[r²SCAN+rVV10] Zn/Ti co-substituted wurtzite GaN with cation-site fractions of 8.33% Zn and 8.33% Ti, zero stress, single Ga40Zn4Ti4N48 SQS, monodomain state (remark: not checked against measurements): second-order elastic constant C11 = 338 GPa, second-order elastic constant C12 = 139 GPa, second-order elastic constant C13 = 107 GPa, second-order elastic constant C33 = 356 GPa, second-order elastic constant C44 = 87 GPa